## MoO2Br2 adsorbed on the Si-terminated Mo3Si(110) surface precovered with 8.9 Si atoms/nm², surface cell area 1.35 nm²
rev-vdW-DF2 results
remark: this method missed its lab check on clean surfaces; it may split as it lands
adsorption energy difference from the bare surface (positive if weaker): 0.70 eV

## Co(CO)2* on Al/Co-terminated CoAl(110) precovered with 5.5 AlCl/nm², surface cell area 0.91 nm²
rev-vdW-DF2 results
remark: this method missed its lab check on clean surfaces; the layer rearranges into a higher form than its reference, and a lower one may exist; a ligand is bound by another atom than usual
adsorption energy difference from the bare surface (positive if weaker): -0.25 eV

## COOH adsorbed on Ir(111) precovered with 1.9 hfac per nm², 1.61 nm² cell, hfac: hexafluoroacetylacetonate
RPBE//rev-vdW-DF2 results
remark: the same calculation in rev-vdW-DF2 missed its lab check on clean surfaces; the clean surface's cell may differ in width
adsorption energy difference from the bare surface (positive if weaker): 0.71 eV

## TiCl4 on Si-terminated C54 TiSi2(111) with 5.9 preadsorbed I atoms per nm², surface cell area 1.36 nm²
optB88-vdW//rev-vdW-DF2 results
remark: the same calculation in rev-vdW-DF2 missed its lab check on clean surfaces; the layer has a lower arrangement that the search missed; it binds differently on the clean surface
adsorption energy difference from the bare surface (positive if weaker): 0.18 eV

## CH3O adsorbed on the (10-15) face of ruthenium with an existing adlayer of 1.8 acac/nm², 1.69 nm² cell, acac: acetylacetonate
optB88-vdW//rev-vdW-DF2 results
remark: the same calculation in rev-vdW-DF2 missed its lab check on clean surfaces; the clean surface's cell may differ in width
adsorption energy difference from the bare surface (positive if weaker): -0.17 eV

## SiH2I2(ads) on (Co,Si)-terminated CoSi(100) (Si precoverage = 13.7 atoms/nm²), surface cell area 1.17 nm²
rev-vdW-DF2 results
remark: this method missed its lab check on clean surfaces; an adsorbate has partly split; an adsorbed state may be short-lived; it may split as it lands; it binds differently on the clean surface
adsorption energy difference from the bare surface (positive if weaker): 1.88 eV

## MoH2Cp2 adsorbed on Mo(110) precovered with 11.4 O per nm², surface cell area 1.75 nm²
optB88-vdW//rev-vdW-DF2 results
remark: the same calculation in rev-vdW-DF2 missed its lab check on clean surfaces; an adsorbate's ring lies on the surface, and has nearly left its metal; an adsorbed state may be short-lived; it may split as it lands; the layer has a lower arrangement that the search missed
adsorption energy difference from the bare surface (positive if weaker): 2.20 eV

## SiHCl2 adsorbed on Si-terminated MnP-type RhSi(011) (axes b < a < c) precovered with 4.4 PF3 per nm², surface cell area 1.58 nm²
r2SCAN+rVV10//rev-vdW-DF2 results
remark: the same calculation in rev-vdW-DF2 missed its lab check on clean surfaces; an adsorbed state may be short-lived
adsorption energy difference from the bare surface (positive if weaker): 1.19 eV